[r²SCAN+rVV10] Sc₂LaTe₄ in No. 63: bulk modulus = 56 GPa
[DFT (r2SCAN)] Nb4Mn3Fe in Pmmm: bulk modulus = 219 GPa
[DFT (r2SCAN)] Ag₃NiTi₈ in No. 123: bulk modulus = 127 GPa
[DFT (r2SCAN)] RhMnTaTi in No. 99: bulk modulus = 224 GPa
[DFT (r2SCAN)] InLa₃O₆ in No. 36: bulk modulus = 119 GPa
[DFT (r2SCAN)] Pd₂NiMn in No. 123: bulk modulus = 167 GPa
[DFT (r2SCAN)] Y3RhZn8 in R3m: bulk modulus = 81 GPa
[DFT (r2SCAN)] IrMnCuS₄ in No. 74: bulk modulus = 103 GPa